{"formula": "HfTi3Se8", "sg": "Cmmm", "case": "with the lattice vectors of HfZr3Se8", "xc": "DFT (PBEsol)", "largest spin moment on one atom [μB]": 0.404}